Calculated properties

With r²SCAN, we obtain for oxygen vacancy with 2 incorporated hydrogen atoms near the interface of amorphous SiO2 on amorphous InGaZnO4 (1.6 Å deep in a-SiO2, measured from interface 1) (remark: one site in one model; one charge is only metastable; includes a wider rearrangement of the stack; its depth differs with its charge; the same calculation in HSE06 missed its lab check) a (+2/0) charge transition level above the VBM of amorphous InGaZnO4 of 2.55 eV.